First-principles data

## Si(100)-(2×1), with one Cl on each dimer atom, etch step (*Ge)2(*GeCl)SiCl + HCl(g) → (*Ge)(*GeCl)SiCl2 + *GeH (HCl breaking the Si-Ge back bond; Ge in place of three of the site's Si neighbours), 1.18 nm² cell
r²SCAN+rVV10 results
remark: not checked against measurements
adsorption energy of the pre-reaction complex (negative if exothermic): -0.19 eV
energy change on forming the product from the separated reactants: 0.22 eV

## SiO2(101) surface (α-cristobalite) bearing 4.9 OH/nm² as single silanols, reaction O-Zr(C5H5)(NMe2)2* + H2O → O-Zr(C5H5)(NMe2)(OH)* + HNMe2 (co-reactant's ligand exchange; following O-H* + ZrCp(NMe2)3 → O-Zr(C5H5)(NMe2)2* + HNMe2; the grafted Zr is bonded to one O of the surface), in-plane supercell area 1.63 nm²
ωB97M-V//r²SCAN+rVV10 results
remark: not checked against measurements
precursor-state adsorption energy before reaction (negative = bound): -0.65 eV
reaction energy from separated reactants to separated products: -0.65 eV
energy of reaction from isolated reactants to adsorbed products, before any product desorbs: -1.04 eV
energy cost of desorbing the gaseous product from the surface: 0.40 eV